First-principles data

| Compound | Symmetry | Method | Remark | Lowest optical phonon at the zone centre (negative if imaginary) [cm⁻¹] |
|---|---|---|---|---|
| HfMoN2 | P-6m2 | PET-OMAD-S (machine-learned potential) | - | 124.5 |
| BaSrNF | R3m | GGA-PBE | doubtful | 76.25 |
| BiSb3Te6 | Pm | PET-MAD-S 1.6+D3(BJ) (machine-learned potential) | - | 40.47 |
| MgGeO3 (magnesium metagermanate) | C2/m | MACE-MPA-0+D3(BJ) (machine-learned potential) | - | 135.3 |
| GeNbSiTi | Cm | PET-OMat-S (machine-learned potential) | - | 77.77 |
| AgCu3Pt2 | Amm2 | EAM (force field) | - | 101.2 |
| As2CoFe | Pmn21 | MACE-MPA-0 (machine-learned potential) | - | 123.0 |
| CGePbSi | R3m | PET-OMat-S (machine-learned potential) | - | 70.53 |